1. Mg3BeC8 [Immm]: rVV10 (remark: doubtful) hole mass (harmonic mean over directions) 1.762 m_e
2. Cs2KIn2I5 [C2/m]: LDA hole mass (harmonic mean over directions) 1.685 m_e, shear modulus (Hill average) 6.30 GPa, Young's modulus (Hill average) 16.71 GPa, highest zone-centre vibration of the computed cell 120.5 cm⁻¹, energy of mixing from Cs3In2I5 and K3In2I5 in the C2/m structure 2.663 meV/atom, Poisson's ratio (Hill average) 0.327
3. LuAlCO [R-3m]: LDA hole mass (harmonic mean over directions) 0.400 m_e
4. Sr4TeSe3 [P4/mmm]: r²SCAN hole mass (harmonic mean over directions) 0.431 m_e
5. RbNaMg2P2 [P4mm]: BEEF-vdW (remark: doubtful) hole mass (harmonic mean over directions) 0.767 m_e
6. NaKSeS [P3m1]: WC hole mass (harmonic mean over directions) 1.176 m_e
7. CaAgSeCl [R-3m]: r2SCAN+D3(BJ) hole mass (harmonic mean over directions) 0.800 m_e
8. RbBaAs [F-43m]: GGA-PBEsol (remark: doubtful) hole mass (harmonic mean over directions) 1.077 m_e